{"compound": "an antiparallel bilayer of SnS2 on GaSe in AbbA BaC stacking", "system": "sites lettered from the bottom, anions in capitals, strained to a common lattice", "method": "r²SCAN+rVV10", "remark": "not checked against measurements", "interlayer spacing d (between the facing atomic planes) [Å]": 3.184, "Δφ (electrostatic potential in vacuum, above minus below) [mV]": -73.7, "in-plane rigid-layer mode frequency [1/cm]": 15.8, "rigid-layer breathing mode frequency [1/cm]": 29.2, "2D electron density lost by the bottom layer to the top layer [×10¹² cm⁻²]": 2.46}
{"compound": "wurtzite ZnO", "space_group": "P63mc", "system": "Fe on Zn's site, in its lowest form at each charge", "method": "HSE06 hybrid DFT", "remark": "not checked against measurements", "thermodynamic transition level ε(+1/0) relative to the valence band maximum at a hydrostatic volumetric strain of -1.5% [eV]": 2.487, "(+1/0) charge transition level above the VBM at -2% biaxial strain in the (001) plane [eV]": 2.456, "thermodynamic transition level (+1/0) relative to the valence band maximum, uniaxial stress along [100] giving -1% strain, energetically preferred orientation [eV]": 2.466, "thermodynamic transition level (+1/0) relative to the valence band maximum, uniaxial stress along [100] giving +1% strain, energetically preferred orientation [eV]": 2.479}
{"compound": "LuSi", "space_group": "Cmcm", "system": "r2SCAN structure, axes c < a < b", "method": "LAK", "average Fermi velocity [×10⁵ m/s]": 6.17}
{"compound": "HF adsorbed on the Rh(111) surface precovered with 11.9 × 10^14 O atoms/cm²", "system": "slab area 1.01 × 10⁻¹⁴ cm² per cell", "method": "rev-vdW-DF2", "intra-adsorbate F–H bond length [Å]": 0.94}
{"compound": "SiF2I2 adsorbed on NiSi(111) exposing both Ni and Si atoms", "method": "r²SCAN+rVV10//rev-vdW-DF2", "remark": "the same calculation in rev-vdW-DF2 missed its lab check on binding energies", "harmonic free energy of adsorption at 10 Pa and 200 °C [eV]": 0.69, "harmonic free energy of adsorption at 10 Pa and 300 °C [eV]": 0.95, "harmonic free energy of adsorption at 10 Pa and 400 °C [eV]": 1.21}
{"compound": "a free-standing (101) film of 8 cation layers cut from tetragonal (P42/nmc) Hf0.5Zr0.5O2", "system": "indexed on a 3.6 × 3.6 × 5.2 Å cell, Hf and Zr in alternate planes, in-plane lattice relaxed, with areas as cut, bare", "method": "r²SCAN+rVV10", "remark": "not checked against measurements", "vertical distance from cation layer 1 to cation layer 2, counted from the face where the vacuum level is higher [Å]": 2.974, "vertical distance from cation layer 2 to cation layer 3, counted from the face where the vacuum level is higher [Å]": 3.040, "vertical distance from cation layer 3 to cation layer 4, counted from the face where the vacuum level is higher [Å]": 3.061, "vertical distance from cation layer 4 to cation layer 5, counted from the face where the vacuum level is higher [Å]": 3.067, "vertical distance from cation layer 5 to cation layer 6, counted from the face where the vacuum level is higher [Å]": 3.061, "vertical distance from cation layer 6 to cation layer 7, counted from the face where the vacuum level is higher [Å]": 3.043}
{"compound": "gaseous AlF2⁻", "system": "singlet, anion of: aluminium difluoride", "method": "ωB97X-D3(BJ)", "distance from central Al to ligand F [Å]": 1.735, "angle F-Al-F [°]": 101}
{"compound": "bare Cu(111)", "system": "Cl atom (bonded to As; one of 2 alike) of intact adsorbed AsCl3, coverage 1.14 per nm²", "method": "r²SCAN+rVV10", "remark": "at best metastable, as a reacted form is lower", "d_Cl-As [Å]": 2.21, "height relative to the topmost heavy atom of the surface before adsorption [Å]": 3.6}
{"compound": "amorphous HfO2 on amorphous In3GaZn2O8", "system": "model's only O atom bonded to two Ga, one In and one Zn in the amorphous In3GaZn2O8 in a stack", "method": "PBEsol on HSE06 geometries", "remark": "atoms' shifts narrowly missed their lab check; one small model of the interface", "initial-state O 1s chemical shift referenced to the mean peak position inside the amorphous In3GaZn2O8 layer [eV]": 0.28}
{"compound": "diamond cubic silicon", "space_group": "Fd-3m, no. 227", "system": "Zn_Si–Al_Si complex, charge 0, spin 1/2, about Cs symmetry, nucleus: Si with 3 Si at 2.34 to 2.37 Å and 1 Al at 2.41 Å, 4.52 Å from the atom with the most spin, mean of 2 alike", "method": "PBEsol on HSE06 geometries", "remark": "the cell is far too small for this state", "N↑ − N↓ in the atom's Voronoi cell [electrons]": 0.021}
{"compound": "GaN(0001) surface precovered with 3/4 ML OH and 1/4 ML H2O atop Ga, with 7.6 HCl per nm² then adsorbed", "system": "periodic surface cell, 1.05 nm² in area", "method": "r²SCAN+rVV10", "remark": "a rebuilt layer, which a real surface needn't reach; from a provisional projection; the polar slab has an unscreened field; the starting surface has a lower form", "ICOHP(H-N), mean for added H bonded to 1 N [eV]": -9.43, "mean H-N bond order (ICOBI) for added H bonded to 1 N": 0.86}
{"compound": "a-SiO2 with a surface OH coverage of 4.1 per nm²", "system": "reaction Mo(CO)6 → Mo(CO)5* + CO at a full inhibitor layer of 2,2,6,6-tetramethyl-3,5-heptanedione (enol) (bound by Hthd + OH* → C11H19O2* + H2O; 1.4 per nm²), less one molecule per cell,, at a gas pressure of 10 Pa, in a 1.45 nm² simulation cell", "method": "transition-state theory on ωB97M-V//r²SCAN+rVV10", "remark": "not checked against measurements; from a constrained structure, not a true saddle; one patch of a glass that a learned potential made; the slab has a lower form; with estimated vibrations", "Arrhenius parameter Ea for the rate constant from the adsorbed state at 250 °C [eV]": 1.49, "log10 of the first-order rate constant for reaction of the adsorbed species, in s⁻¹, at 250 °C": -2.3, "log10 of the reverse rate constant in s⁻¹ at 250 °C": 4.4, "lg of the reactive collision probability at the surface at 250 °C": -11.2}